Calculated properties

r2SCAN + transition-state theory with a kT/h prefactor gives a dangling bond on a Ge atom bound to three Si atoms in the vicinity of the unstrained Si₀.₇₅Ge₀.₂₅(001)–SiO₂ interface (0.5 Å into the Si0.75Ge0.25 from interface 2, total charge 0, reaction: Ge• + HF → Ge-F + H) (remark: one path at one site in one model; the released atom ends up bonded, not free; not checked against measurements) a log10 of the forward rate constant (s⁻¹) from the ZPE-corrected barrier at 125 °C of -1.4 and a log10 of the forward rate constant (s⁻¹) from the ZPE-corrected barrier at 400 °C of 4.7. r2SCAN+rVV10 + transition-state theory with a kT/h prefactor predicts that a regular Si-O bond near the interface of SiO2 on the polar faces of 4H-SiC (model 3) (0.2 Å into the amorphous SiO2 from interface 1, the Si face, (0001), of 4H-SiC against SiO2, total charge 0, reaction: Si-O + NH3 → Si-NH2 + H-O) (remark: one path at one site in one model; the bonds that change differ from those named; not checked against measurements) has a log10 of the forward rate constant (s⁻¹) from the ZPE-corrected barrier at 125 °C of -12.6, a log10 of the forward rate constant (s⁻¹) from the ZPE-corrected barrier at 400 °C of -1.9, a common logarithm of the zero-point-corrected back-reaction rate in s⁻¹ at 125 °C of -0.2 and a common logarithm of the zero-point-corrected back-reaction rate in s⁻¹ at 400 °C of 5.4. HSE06 + transition-state theory with a kT/h prefactor gives an O vacancy near the Si(001)/SiO₂ boundary (model no. 3) (0.9 Å into the Si from interface 1, total charge 0, reaction: Si-Si + H2 → Si-H + H-Si) (remark: one path at one site in one model; not checked against measurements) a log10 of the forward rate constant (s⁻¹) from the ZPE-corrected barrier at 125 °C of -5.6, a log10 of the forward rate constant (s⁻¹) from the ZPE-corrected barrier at 400 °C of 2.2, a common logarithm of the zero-point-corrected back-reaction rate in s⁻¹ at 125 °C of -12.3 and a common logarithm of the zero-point-corrected back-reaction rate in s⁻¹ at 400 °C of -1.7.